[r2SCAN+rVV10] substrate-free Hf0.5Zr0.5O2 film 5 cation layers thick, cut parallel to the (101) plane of the tetragonal P42/nmc crystal, indexing cell 3.6 × 3.6 × 5.2 Å, Hf–Zr alternating-plane order, faces terminated with 1 × (2 N in place of 3 O) each per 45 Å² cell (remark: not checked against measurements; it may have no barrier to the lower form; only metastable; the k-mesh can miss a band edge): electron affinity (face with the higher vacuum level) = 2.59 eV, electron affinity (face with the lower vacuum level) = 2.24 eV
[one-shot HSE06 on r2SCAN+rVV10 orbitals and geometries] slab model of the monoclinic ZrO2 (111) surface (P21/c, free-standing, 5 cation layers), 3 HCl adsorbed on each surface per 49 Å² cell (remark: not checked against measurements; sensitive to the arrangement of H; the k-mesh can miss a band edge): electron affinity (mean of both faces) = 4.24 eV